DFT results

| Formula | Case | Method | Remark | Principal ⁶⁹Ga hyperfine value (smallest in size) [MHz] | Principal ⁶⁹Ga hyperfine value (middle in size) [MHz] | Principal ⁶⁹Ga hyperfine value (largest in size) [MHz] |
|---|---|---|---|---|---|---|
| wurtzite GaN | Ru-for-Ga substitution, charge -1, spin 2, about Cs symmetry, nucleus: Ga with 4 N at 1.90 to 1.97 Å, 3.16 Å from the atom with the most spin, mean of 2 alike | HSE06 | the ground state is unsure; the isotropic part lacks core polarization | 6.68 | 7.90 | 9.34 |